Simulation summary

CaC2-III [C2/m], Si substituting for C (4-fold site), 1 in 48 by HSE06 → lattice constant a 7.257 Å, lattice constant b 3.842 Å, lattice constant c 7.409 Å, mean distance from the doped site to its nearest neighbour 1.666 Å, change in volume per atom 1.143 %
vanadium(IV) sulfide [P4_2/mnm, tetragonal] by r2SCAN → lattice constant a 5.701 Å, lattice constant c 3.202 Å, density 3.671 g/cm³, mean distance to the nearest neighbour 2.291 Å, mean distance from V to its 6 nearest neighbours 2.325 Å
D019 WCo3, Ga incorporated on the Co sublattice, with 16.7% gallium by PBEsol → lattice constant a 5.126 Å, lattice constant c 4.118 Å, mean distance from the doped site to its 12 nearest neighbours 2.556 Å, change in volume per atom 4.566 %
Sn5Ge8Si [Imm2, orthorhombic], Al incorporated on the Ge sublattice (site 6 of 8), 1/16 substitution by r2SCAN → lattice constant a 4.203 Å, lattice constant b 4.213 Å, lattice constant c 42.42 Å, mean distance from the doped site to its 4 nearest neighbours 2.578 Å, change in volume per atom 0.115 %